First-principles data

Compound; Case; Functional; Remark; Result
a-In–Ga–Zn–O with cation ratio In:Ga:Zn = 2:1:2; "O atom (bonded to 2 In and 1 Ga; 3.22 Å from the defect) at an O vacancy (charge 0; the missing O was bonded to 1 In, 1 Ga and 1 Zn; nearest metals Ga at 1.6 Å, In at 1.6 Å, Zn at 2.0 Å, In at 3.3 Å and Zn at 3.4 Å)"; HSE06 on r2SCAN geometries; "such values missed their lab check; a learned potential made the glass"; oxygen-17 quadrupolar coupling C_Q 5.03 MHz
dissociation of aqueous [Fe(C6H4O2)(H2O)4] into [Fe(C6H4O2)(OH)(H2O)2]⁻, H⁺ and H2O; ligand, in any protonation state: catecholate; LC-ωPBE-D3(BJ)/SMD//B3LYP-D4 with no outer waters and a literature proton hydration energy; "the same calculation in ωB97M-V/SMD missed its lab check; the method's mean absolute error on like measurements is 4.1 log units"; acid dissociation exponent at 25 °C 11.7
amorphous InGaZnO4 (cooled at 270 K/ps); "In atom (neighbours O at 2.07, 2.13, 2.16, 2.21, 2.33 and 2.34 Å; nearest metal In at 3.03 Å; 5.02 Å from the defect) at an O vacancy holding one H (charge 0; as H on metal; the missing O was bonded to 1 In, 1 Ga and 2 Zn; nearest metals Ga at 1.8 Å, Zn at 1.9 Å, Zn at 2.2 Å, In at 2.4 Å and Zn at 3.4 Å)"; r2SCAN; "not checked against measurements; a learned potential made the glass; it may ionize in a larger cell; this method's Ga and In couplings were 30 to 70% too small in two measured radicals; the isotropic part lacks core polarization; this form is never the stable one in HSE06"; "Fermi contact term for ¹¹⁵In 87.0 MHz; smallest-magnitude eigenvalue of the In-115 hyperfine matrix 86.2 MHz; ¹¹⁵In hyperfine coupling tensor principal component (intermediate in magnitude) 86.4 MHz; principal value of A(¹¹⁵In) with the largest magnitude 88.4 MHz"
Al(N(CH3)2)2* + RuF5* → Al(N(CH3)2)2F* + RuF4* on the Al/Ru-terminated RuAl(110) surface; -; RPBE//rev-vdW-DF2; a lower path, on which other bonds change too, may exist; activation energy relative to the separately adsorbed reactants 0.47 eV